First-principles data

compound  case  theory  remark  energy of the bulk counterpart under the same strain above the strain-free bulk P21/c phase [meV per cation]
a free-standing (011) film of 8 cation layers cut from polar orthorhombic (Pca21) ZrO2  polar axis c, at -1.5% biaxial strain, bare  r²SCAN+rVV10  not checked against measurements  52.6
freestanding Hf₀.₅Zr₀.₅O₂ membrane with (011) faces and 8 cation layers, derived from the polar oIII polymorph (Pca2_1)  alternating hafnium and zirconium planes, polar along c, strained +1.5% in both in-plane directions, both faces bare  HSE06 on r²SCAN+rVV10 geometries  not checked against measurements  83.2